First-principles data

Formula & Space group & Functional & Electron effective mass m* [m_e] \\
\hline
C$_4$H$_{11}$GaN$_2$S$_2$ & P2$_1$/c & r2SCAN+rVV10 & 2.90 \\
quadruple perovskite Ti$_4$Cu$_3$SrO$_{12}$ & - & r²SCAN & 2.00 \\
Li2CoBr4 & P2/m & r2SCAN+U & 36.00 \\
Gd$_2$CaK$_7$B$_{15}$O$_{30}$ & R32 & r²SCAN & 0.66 \\